{"formula": "double perovskite La2FeCoO6", "sg": "#148", "case": "(11-20) surface, 5.4-Å-thick slab", "xc": "PBEsol+SOC", "highest spin magnetic moment among all atomic sites [μ_B]": 3.320, "largest absolute orbital contribution to an atom's magnetic moment [μ_B]": 0.147}
{"formula": "CsNiI3", "sg": "#194", "case": "(10-10) surface, 6.8-Å-thick slab", "xc": "DFT-PBEsol", "remark": "not the ground state", "highest spin magnetic moment among all atomic sites [μ_B]": 1.239}
{"formula": "SrHI", "case": "Se_I defect in a sheet, site fraction 1/8", "xc": "hybrid DFT (HSE06)", "remark": "doubtful: two programs disagree under PBEsol", "highest spin magnetic moment among all atomic sites [μ_B]": 0.703}
{"formula": "Rb2Co2NiS4", "sg": "#69", "case": "(110) surface, 9.8-Å-thick slab", "xc": "DFT (r2SCAN)", "highest spin magnetic moment among all atomic sites [μ_B]": 1.752}
{"formula": "NaDySe2", "sg": "#166", "xc": "HISS", "highest spin magnetic moment among all atomic sites [μ_B]": 4.855}
{"formula": "Cs2CuMnCl6", "sg": "#139", "xc": "r2SCAN+rVV10", "highest spin magnetic moment among all atomic sites [μ_B]": 4.221}
{"formula": "CrZn4", "case": "(110) film, about 13 Å thick ({210} on the underlying cubic axes), with Cd for the outermost Zn", "xc": "hybrid DFT (HSE06)", "remark": "doubtful: the result may have an error that comes from the set-up or the analysis", "highest spin magnetic moment among all atomic sites [μ_B]": 3.900}
{"formula": "Mg15BiTe16", "sg": "I-43m", "xc": "PBEsol+SOC", "remark": "doubtful", "highest spin magnetic moment among all atomic sites [μ_B]": 0.080, "largest absolute orbital contribution to an atom's magnetic moment [μ_B]": 0.135}